First-principles data

Neutral antisite zinc on the platinum sublattice in NbRhPtZn [I$\bar{4}$m2, no. 119] (32-atom supercell, referenced to the pure elements) was studied in HSE (remark: doubtful: it includes the strain energy of another functional's geometry), where its E$_{form}$ equals 1.9 eV.

Neutral antisite nickel on the tungsten sublattice in WRhPtNi [I$\bar{4}$m2, no. 119] (32-atom supercell, referenced to the pure elements) was studied in r²SCAN, where its E$_{form}$ equals 0.9 eV.

Within r²SCAN+SOC, La$_{2}$PtPdP$_{2}$ [P$\bar{6}$m2, no. 187] is found to have a DOS near E$_{F}$ (about ±0.4 eV) of 0.330 states/eV per atom.

Within HSE, a neutral magnesium vacancy in MgAu$_{6}$ [P4/mmm, no. 123] (28-atom supercell) is found to have a DOS near E$_{F}$ (about ±0.4 eV) of 0.227 states/eV per atom.